Calculated properties

compound	space group	method	result
orthorhombic CeNiSi₂	Cmcm	DFT-r2SCAN	ωp 1.83 eV; root-mean-square Fermi velocity 1.43 ×10⁵ m/s; product of electrical resistivity ρ and carrier mean free path λ 27.0 ×10⁻¹⁶ Ω m²; smallest principal plasma frequency 1.36 eV; maximum Drude plasma frequency 2.14 eV; ρλ along the most favorable axis 20.5 ×10⁻¹⁶ Ω m²
Sc6TcTl2	P-62m	DFT-r2SCAN	ωp 2.17 eV; root-mean-square Fermi velocity 2.20 ×10⁵ m/s; product of electrical resistivity ρ and carrier mean free path λ 26.4 ×10⁻¹⁶ Ω m²; smallest principal plasma frequency 1.27 eV; maximum Drude plasma frequency 3.31 eV; ρλ along the most favorable axis 12.7 ×10⁻¹⁶ Ω m²
YZr2As3	Immm	DFT-r2SCAN	ωp 4.87 eV; root-mean-square Fermi velocity 7.25 ×10⁵ m/s; product of electrical resistivity ρ and carrier mean free path λ 15.5 ×10⁻¹⁶ Ω m²; smallest principal plasma frequency 4.48 eV; maximum Drude plasma frequency 5.18 eV; ρλ along the most favorable axis 13.7 ×10⁻¹⁶ Ω m²
hexagonal ScHfAu₂Ga₂	P6̄m2	DFT-r2SCAN	ωp 3.24 eV; root-mean-square Fermi velocity 3.09 ×10⁵ m/s; product of electrical resistivity ρ and carrier mean free path λ 16.8 ×10⁻¹⁶ Ω m²; smallest principal plasma frequency 2.90 eV; maximum Drude plasma frequency 3.83 eV; ρλ along the most favorable axis 11.6 ×10⁻¹⁶ Ω m²
double perovskite Ca₂NiOsO₆	-	r2SCAN+U	ωp 0.52 eV; root-mean-square Fermi velocity 0.75 ×10⁵ m/s; product of electrical resistivity ρ and carrier mean free path λ 150 ×10⁻¹⁶ Ω m²; smallest principal plasma frequency 0.40 eV; maximum Drude plasma frequency 0.60 eV; ρλ along the most favorable axis 118 ×10⁻¹⁶ Ω m²
cubic HfNi₄Ag	F4̄3m	DFT-r2SCAN	ωp 3.77 eV; root-mean-square Fermi velocity 3.38 ×10⁵ m/s; product of electrical resistivity ρ and carrier mean free path λ 12.0 ×10⁻¹⁶ Ω m²
orthorhombic NbVRhPt	Pmmm	DFT-r2SCAN	ωp 4.36 eV; root-mean-square Fermi velocity 4.14 ×10⁵ m/s; product of electrical resistivity ρ and carrier mean free path λ 11.6 ×10⁻¹⁶ Ω m²; smallest principal plasma frequency 4.13 eV; maximum Drude plasma frequency 4.65 eV; ρλ along the most favorable axis 9.60 ×10⁻¹⁶ Ω m²
monoclinic La₃Co₇B₂	C2/m	DFT-r2SCAN	ωp 2.44 eV; root-mean-square Fermi velocity 2.41 ×10⁵ m/s; product of electrical resistivity ρ and carrier mean free path λ 21.7 ×10⁻¹⁶ Ω m²; smallest principal plasma frequency 2.21 eV; maximum Drude plasma frequency 2.79 eV; ρλ along the most favorable axis 18.2 ×10⁻¹⁶ Ω m²
Mg2Rh	P-62m	DFT-r2SCAN	ωp 5.42 eV; root-mean-square Fermi velocity 7.73 ×10⁵ m/s; product of electrical resistivity ρ and carrier mean free path λ 13.7 ×10⁻¹⁶ Ω m²; smallest principal plasma frequency 4.43 eV; maximum Drude plasma frequency 5.85 eV; ρλ along the most favorable axis 12.4 ×10⁻¹⁶ Ω m²
TiZn5	Immm	DFT-r2SCAN	ωp 3.72 eV; root-mean-square Fermi velocity 4.14 ×10⁵ m/s; product of electrical resistivity ρ and carrier mean free path λ 17.2 ×10⁻¹⁶ Ω m²; smallest principal plasma frequency 3.35 eV; maximum Drude plasma frequency 3.98 eV; ρλ along the most favorable axis 15.0 ×10⁻¹⁶ Ω m²
Ag3Au4Al2	C2/m	DFT-r2SCAN	ωp 7.22 eV; root-mean-square Fermi velocity 11.6 ×10⁵ m/s; product of electrical resistivity ρ and carrier mean free path λ 11.3 ×10⁻¹⁶ Ω m²; smallest principal plasma frequency 5.51 eV; maximum Drude plasma frequency 7.95 eV; ρλ along the most favorable axis 9.61 ×10⁻¹⁶ Ω m²
triclinic SrCa₇Mn₆Ti₂O₂₃	P1	r2SCAN+U	ωp 1.64 eV; root-mean-square Fermi velocity 3.95 ×10⁵ m/s; product of electrical resistivity ρ and carrier mean free path λ 78.4 ×10⁻¹⁶ Ω m²; smallest principal plasma frequency 1.35 eV; maximum Drude plasma frequency 1.97 eV; ρλ along the most favorable axis 54.9 ×10⁻¹⁶ Ω m²
monoclinic K₃Tl₂S₄	C2/c	r2SCAN+rVV10	ωp 1.23 eV; root-mean-square Fermi velocity 1.83 ×10⁵ m/s; product of electrical resistivity ρ and carrier mean free path λ 66.2 ×10⁻¹⁶ Ω m²; smallest principal plasma frequency 0.52 eV; maximum Drude plasma frequency 1.96 eV; ρλ along the most favorable axis 27.1 ×10⁻¹⁶ Ω m²
cubic Mn₂RuGe	F4̄3m	DFT-r2SCAN	ωp 2.73 eV; root-mean-square Fermi velocity 2.38 ×10⁵ m/s; product of electrical resistivity ρ and carrier mean free path λ 17.5 ×10⁻¹⁶ Ω m²
rhombohedral Ag₇SbSe₆	R3	DFT-r2SCAN	ωp 0.80 eV; root-mean-square Fermi velocity 2.83 ×10⁵ m/s; product of electrical resistivity ρ and carrier mean free path λ 272 ×10⁻¹⁶ Ω m²; smallest principal plasma frequency 0.77 eV; maximum Drude plasma frequency 0.82 eV; ρλ along the most favorable axis 229 ×10⁻¹⁶ Ω m²
orthorhombic VOI₂	Immm	r2SCAN+U+rVV10	ωp 1.15 eV; root-mean-square Fermi velocity 3.77 ×10⁵ m/s; product of electrical resistivity ρ and carrier mean free path λ 153 ×10⁻¹⁶ Ω m²; smallest principal plasma frequency 0.06 eV; maximum Drude plasma frequency 1.86 eV; ρλ along the most favorable axis 63.4 ×10⁻¹⁶ Ω m²
Zr3Ir2PdIn2Al	Amm2	DFT-r2SCAN	ωp 2.77 eV; root-mean-square Fermi velocity 4.09 ×10⁵ m/s; product of electrical resistivity ρ and carrier mean free path λ 30.6 ×10⁻¹⁶ Ω m²; smallest principal plasma frequency 1.12 eV; maximum Drude plasma frequency 4.46 eV; ρλ along the most favorable axis 13.0 ×10⁻¹⁶ Ω m²
cubic MoIn₄	Im3̄m	DFT-r2SCAN	ωp 1.16 eV; root-mean-square Fermi velocity 4.37 ×10⁵ m/s; product of electrical resistivity ρ and carrier mean free path λ 173 ×10⁻¹⁶ Ω m²
tetragonal SrZn₂InGe	I4mm	DFT-r2SCAN	ωp 4.73 eV; root-mean-square Fermi velocity 9.22 ×10⁵ m/s; product of electrical resistivity ρ and carrier mean free path λ 21.5 ×10⁻¹⁶ Ω m²; smallest principal plasma frequency 3.04 eV; maximum Drude plasma frequency 5.37 eV; ρλ along the most favorable axis 17.0 ×10⁻¹⁶ Ω m²
tetragonal FeCoRh₂	P4/mmm	DFT-r2SCAN	ωp 5.81 eV; root-mean-square Fermi velocity 5.51 ×10⁵ m/s; product of electrical resistivity ρ and carrier mean free path λ 9.98 ×10⁻¹⁶ Ω m²; smallest principal plasma frequency 5.76 eV; maximum Drude plasma frequency 5.92 eV; ρλ along the most favorable axis 9.01 ×10⁻¹⁶ Ω m²
hexagonal LuNiPb	P6̄2m	DFT-r2SCAN	ωp 3.22 eV; root-mean-square Fermi velocity 4.82 ×10⁵ m/s; product of electrical resistivity ρ and carrier mean free path λ 24.4 ×10⁻¹⁶ Ω m²; smallest principal plasma frequency 1.71 eV; maximum Drude plasma frequency 5.02 eV; ρλ along the most favorable axis 10.9 ×10⁻¹⁶ Ω m²
orthorhombic Pb₂FeIrO₈	Cmmm	DFT-r2SCAN	ωp 0.41 eV; root-mean-square Fermi velocity 1.19 ×10⁵ m/s; product of electrical resistivity ρ and carrier mean free path λ 384 ×10⁻¹⁶ Ω m²; smallest principal plasma frequency 0.29 eV; maximum Drude plasma frequency 0.51 eV; ρλ along the most favorable axis 250 ×10⁻¹⁶ Ω m²
trigonal TaNb₄V	P3̄m1	DFT-r2SCAN	ωp 5.03 eV; root-mean-square Fermi velocity 4.07 ×10⁵ m/s; product of electrical resistivity ρ and carrier mean free path λ 8.90 ×10⁻¹⁶ Ω m²; smallest principal plasma frequency 4.72 eV; maximum Drude plasma frequency 5.61 eV; ρλ along the most favorable axis 7.42 ×10⁻¹⁶ Ω m²
NiRh5	Pmmm	DFT-r2SCAN	ωp 5.24 eV; root-mean-square Fermi velocity 3.40 ×10⁵ m/s; product of electrical resistivity ρ and carrier mean free path λ 6.71 ×10⁻¹⁶ Ω m²; smallest principal plasma frequency 3.88 eV; maximum Drude plasma frequency 6.75 eV; ρλ along the most favorable axis 4.51 ×10⁻¹⁶ Ω m²
monoclinic Ca₃Mg₇Zn₄	C2/m	DFT-r2SCAN	ωp 4.74 eV; root-mean-square Fermi velocity 5.90 ×10⁵ m/s; product of electrical resistivity ρ and carrier mean free path λ 13.9 ×10⁻¹⁶ Ω m²; smallest principal plasma frequency 3.86 eV; maximum Drude plasma frequency 5.81 eV; ρλ along the most favorable axis 9.75 ×10⁻¹⁶ Ω m²
GdCo12B6	R-3m	DFT-r2SCAN	ωp 2.75 eV; root-mean-square Fermi velocity 2.20 ×10⁵ m/s; product of electrical resistivity ρ and carrier mean free path λ 16.9 ×10⁻¹⁶ Ω m²; smallest principal plasma frequency 2.49 eV; maximum Drude plasma frequency 2.87 eV; ρλ along the most favorable axis 16.8 ×10⁻¹⁶ Ω m²
Co4Ga3Al	P4/mmm	DFT-r2SCAN	ωp 4.32 eV; root-mean-square Fermi velocity 5.26 ×10⁵ m/s; product of electrical resistivity ρ and carrier mean free path λ 14.4 ×10⁻¹⁶ Ω m²; smallest principal plasma frequency 3.19 eV; maximum Drude plasma frequency 4.79 eV; ρλ along the most favorable axis 11.5 ×10⁻¹⁶ Ω m²
SnSb	Cmcm	r2SCAN+rVV10	ωp 7.07 eV; root-mean-square Fermi velocity 12.6 ×10⁵ m/s; product of electrical resistivity ρ and carrier mean free path λ 13.1 ×10⁻¹⁶ Ω m²; smallest principal plasma frequency 2.58 eV; maximum Drude plasma frequency 8.99 eV; ρλ along the most favorable axis 9.17 ×10⁻¹⁶ Ω m²
Mg2Ni2Ge3	C2/m	DFT-r2SCAN	ωp 5.41 eV; root-mean-square Fermi velocity 7.10 ×10⁵ m/s; product of electrical resistivity ρ and carrier mean free path λ 12.7 ×10⁻¹⁶ Ω m²; smallest principal plasma frequency 5.33 eV; maximum Drude plasma frequency 5.50 eV; ρλ along the most favorable axis 12.1 ×10⁻¹⁶ Ω m²
Co2PdTe3	P21/m	r2SCAN+rVV10	ωp 2.52 eV; root-mean-square Fermi velocity 3.25 ×10⁵ m/s; product of electrical resistivity ρ and carrier mean free path λ 27.4 ×10⁻¹⁶ Ω m²; smallest principal plasma frequency 1.34 eV; maximum Drude plasma frequency 3.31 eV; ρλ along the most favorable axis 16.7 ×10⁻¹⁶ Ω m²
monoclinic Pd₃Sb₂Se₂	C2/m	DFT-r2SCAN	ωp 3.49 eV; root-mean-square Fermi velocity 5.92 ×10⁵ m/s; product of electrical resistivity ρ and carrier mean free path λ 25.2 ×10⁻¹⁶ Ω m²; smallest principal plasma frequency 2.92 eV; maximum Drude plasma frequency 3.94 eV; ρλ along the most favorable axis 20.6 ×10⁻¹⁶ Ω m²
LaYSc2S4	P2/m	DFT-r2SCAN	ωp 5.46 eV; root-mean-square Fermi velocity 6.73 ×10⁵ m/s; product of electrical resistivity ρ and carrier mean free path λ 11.9 ×10⁻¹⁶ Ω m²; smallest principal plasma frequency 5.29 eV; maximum Drude plasma frequency 5.74 eV; ρλ along the most favorable axis 10.8 ×10⁻¹⁶ Ω m²